Computed values

When Ag₄Zn (space group I4/mmm) is calculated with r²SCAN, the formation enthalpy is 0.0 eV atom⁻¹.
We ran r2SCAN+rVV10 on C₁₂H₁₂N₂O₂S₂Zn (space group Fdd2) and found that its formation enthalpy is -0.2 eV atom⁻¹.
We ran r²SCAN on NaSn₅ (space group P4̄2₁m) and found that its formation enthalpy is -0.1 eV atom⁻¹.
We ran r2SCAN+U on Cs5PuO6 (space group C2/m) and found that its formation enthalpy is -2.0 eV atom⁻¹.
We ran r²SCAN on Y3MnNi8 (space group R3m) and found that its formation enthalpy is -0.3 eV atom⁻¹.
When Ta₃Nb₆W (space group P2₁/m) is calculated with r²SCAN, the formation enthalpy is 0.0 eV atom⁻¹.
When Li3PrSe3 (space group R-3) is calculated with r²SCAN, the formation enthalpy is -1.7 eV atom⁻¹.
We ran r2SCAN+rVV10 on SrPdBi (space group Pnma) and found that its formation enthalpy is -0.8 eV atom⁻¹.